DFT results

We ran r2SCAN on RhSn₂ in I4/mcm, No. 140 and found that its lattice constant a is 6.433 Å and its lattice constant c is 5.712 Å. Measurements on it find a = 6.4, c = 5.64 Å (C16, above 500 C form). We ran TM on Ni_Pd in PdAl in P2₁3, No. 198 (substitution level 1/16) and found that its density of states within about 0.4 eV of the Fermi level is 0.285 states/eV per atom. We ran PBEsol on Ba₂TiSe₄(1 0 0) in I4/mmm, No. 139 (film 9.8 angstroms in thickness) and found that its surface energy is 0.4 J/m2. When Cᵢ⁰ in Cu₃Sn in I4/mmm, No. 139 (32-atom supercell) is calculated with HSE06, the density of states within about 0.4 eV of the Fermi level is 0.231 states/eV per atom. When CsK23Ga24H24 in Cm is calculated with PBEsol, the calculated gap between filled and empty levels is 0.000 eV. When a thin film exposing the (10-10) face of Ta₂Co₃Sn (ca. 13 Å thick, in the ordered crystal's own setting, outermost Co sites occupied by Ni) is calculated with HSE06, the calculated band gap is 0.0 eV. When a thin film exposing the (001) face of Ta₄Mo (approximately 8 Å thick, {100} in cubic notation, with niobium replacing the outermost tantalum) is calculated with rVV10, the calculated band gap is 0.0 eV. We ran PBEsol on RhCo₃(3 1 1) in Pm-3m, No. 221 (film 4.3 angstroms in thickness) and found that its surface energy is 2.7 J/m2.